DFT results

According to PBEsol, a 2D sheet of ordered In0.5Ga0.5S (remark: doubtful: the cell and its end members may not have kept one structure) has an energy of mixing from InS and GaS as such sheets of 8.650 meV/atom.
At the MS2 level, a 2D sheet of ordered In0.25Ga0.75S (remark: doubtful: the cell and its end members may not have kept one structure) shows an energy of mixing from InS and GaS as such sheets of 16.55 meV/atom.